| crystal | space group | case | method | remark | result |
|---|---|---|---|---|---|
| InNiO3(11-20) | R3c | 10.4 Å thick | r²SCAN | - | maximum spin magnetic moment on a single atom 1.051 μB |
| copper(II) molybdate-III(010) | P-1 | 9.7 Å thick | PBEsol | not the ground state; doubtful: two programs disagree under PBEsol | maximum spin magnetic moment on a single atom 0.635 μB |
| scandium aluminate perovskite | - | C atom occupying an O lattice site (site 1 of 2), dopant: C, 8.33% | r²SCAN | doubtful: two programs disagree under PBEsol | maximum spin magnetic moment on a single atom 1.063 μB |
| dichromium triselenide | P-31c | Co atom occupying a Cr lattice site (site 2 of 3), 1 in every 16 substituted | HSE06 | - | maximum spin magnetic moment on a single atom 3.213 μB |
| VInO3 | R3c | - | r²SCAN | - | maximum spin magnetic moment on a single atom 1.863 μB; enthalpy of mixing ΔH_mix from the R-3c end members In2O3 and V2O3 52.06 meV per atom |
| VSiO3(001) | C2/c | 9.9 Å thick | HSE06 | not the ground state | maximum spin magnetic moment on a single atom 2.407 μB |
| TlSe-type InGaTe2 | I4/mcm | Fe atom occupying a Ga lattice site, 1 in every 8 substituted | r²SCAN | - | maximum spin magnetic moment on a single atom 3.548 μB |
| Ba2PtNi | R3m | (11-20) surface, 6.5 Å film | LDA | doubtful: the smearing may have much effect on the result | maximum spin magnetic moment on a single atom 0.001 μB |
| BaNd2CoO5 | Immm | (100) surface, 3.7 Å film | PBEsol+U | - | maximum spin magnetic moment on a single atom 2.827 μB |
| BaVF6 | R-3m | (11-20) surface, 11.1 Å film | HSE06 | - | maximum spin magnetic moment on a single atom 0.827 μB |
| Ni2InTaO6 | R3 | - | LDA+U | - | maximum spin magnetic moment on a single atom 1.737 μB |
| MnFe3Sn2F12 | C2 | - | PBEsol | - | maximum spin magnetic moment on a single atom 4.307 μB |